Computed values

- monoclinic Co2Fe8Si [No. 12], (100) facet, 6.9 Å thick film: HSE06 hybrid DFT (remark: doubtful: it includes the strain energy of another functional's geometry) surface energy σ 2.40 J/m^2
- orthorhombic NaAlF4 (sodium tetrafluoroaluminate) [No. 63], (110) facet, 7.1 Å thick film: vdW-DF2 (remark: doubtful: it includes the strain energy of another functional's geometry) surface energy σ 0.56 J/m^2
- trigonal CN2Zr6 [No. 162], (10-10) facet, 19.6 Å thick film: DFT-LDA (remark: doubtful: it includes the strain energy of another functional's geometry) surface energy σ 2.19 J/m^2
- cubic Al2CuNi [No. 225], (110) facet, 6.2 Å thick film: PET-OMat-S (machine-learned potential) surface energy σ 1.25 J/m^2
- tetragonal Al5CoIr4 [No. 123], (110) facet, 8.4 Å thick film: DFT (PBEsol) surface energy σ 2.25 J/m^2
- monoclinic HKSn [No. 11], (010) facet, 11.4 Å thick film: sX-LDA (remark: doubtful: it includes the strain energy of another functional's geometry) surface energy σ 0.46 J/m^2
- orthorhombic ordered Cd0.2Hg0.8S0.4Se0.6 [No. 44], (100) facet, 8.5 Å thick film: r2SCAN+D3(BJ)+SOC (remark: doubtful: it includes the strain energy of another functional's geometry) surface energy σ 0.34 J/m^2
- orthorhombic Pd3Ti2 [No. 63], (110) facet, 13.3 Å thick film: r2SCAN meta-GGA surface energy σ 1.84 J/m^2